When In₂Au₂Ni (space group P3̄m1, No. 164) is calculated with LDA, the DOS near EF (about ±0.2 eV) is 0.551 states/eV per atom.
We ran r2SCAN on Ru₅Mo₂Ti₃ (space group P4/mmm, No. 123) and found that its DOS near EF (about ±0.2 eV) is 0.667 states/eV per atom.
We ran r2SCAN on Nb2Au (space group I4/mcm) and found that its DOS near EF (about ±0.2 eV) is 0.888 states/eV per atom.
When Al₃NiCo (space group Imm2, No. 44) (+1% biaxial strain in the (100) plane, other dimensions held) is calculated with PBEsol, the DOS near EF (about ±0.2 eV) is 0.614 states/eV per atom, the strain energy per atom is 2.469 meV/atom and the mean biaxial stress (tension positive) is 3.107 GPa.